{"compound": "monoclinic HfO2", "space_group": "P21/c", "system": "N on O's site, on the O site with 3 Hf neighbours at a mean 2.08 Å, net spin 1 μB at charge 0 and 0 μB at charge -1, in a metastable form at charge -1", "method": "HISS", "remark": "one charge is never the lowest (negative U); this method missed its lab check", "(0/-) charge transition level above the VBM [eV]": 2.86, "(0/-) charge transition level below the CBM [eV]": 3.71}